Simulation summary

When Zn₃Cu₃S₅Se in P1 is calculated with HSE, the calculated band gap is 0.00 eV. We ran HSE on zinc tantalate in C2 (+1.2% biaxial strain in the (001) plane) and found that its calculated band gap is 5.37 eV. In the lab, unstrained ZnTa2O6 (Pbcn) shows a band gap of 4.36 eV. We ran r²SCAN+rVV10 on Ag₃BiO₄ in I4̄2m (on the lattice of Ag3NbO4) and found that its calculated band gap is 0.00 eV. We ran GW (G0W0 from r²SCAN) on KMg₄PAs₂ in P4/mmm and found that its calculated band gap is 2.15 eV. We ran HSE on Pd₅AgSe in P4/mmm and found that its calculated band gap is 0.00 eV. When LiAgSO₄ in I4̄ is calculated with vdW-DF, the calculated band gap is 2.84 eV. We ran BEEF-vdW on Ba₂RuNbO₆ in P4/mmm (P4/mmm order with 33% unlike pairs) and found that its calculated band gap is 0.00 eV. When potassium hexafluorophosphate in R3̄ (+1.8% shear strain between [0001] and [11-20]) is calculated with evGW0@r²SCAN (remark: doubtful: the cell may not be fully relaxed), the calculated band gap is 13.18 eV. When C₈H₁₀P₂ in P2₁/c (at 4 GPa) is calculated with HSE06+D3(BJ), the calculated band gap is 3.95 eV. When SrFe₂Se₆ in P3̄1m (at 0.5 GPa) is calculated with MS0, the calculated band gap is 0.00 eV. We ran HSE on Bi2WO6 in C2/m (-3% uniaxial strain along [010]) and found that its calculated band gap is 3.09 eV. When Ag₃AlGa₂S₆ in P31c (+2.4% uniaxial strain along [11-20]) is calculated with r²SCAN+rVV10, the calculated band gap is 1.42 eV. When SmCuGe in P4/nmm is calculated with HSE (remark: not the ground state), the calculated band gap is 0.00 eV. We ran HSE on ordered KCd₀.₅Zn₀.₅F₃ in Fm3̄m and found that its calculated band gap is 5.49 eV. When thoreaulite (Ta₂SnO₆) (-1% uniaxial strain along [010]) is calculated with DD-r²SCANH, the calculated band gap is 3.57 eV. When ordered Ba₀.₂₅Sr₀.₇₅O₂ in Fmmm (-2% uniaxial strain along [001]) is calculated with GW (G0W0 from r²SCAN), the calculated band gap is 5.05 eV.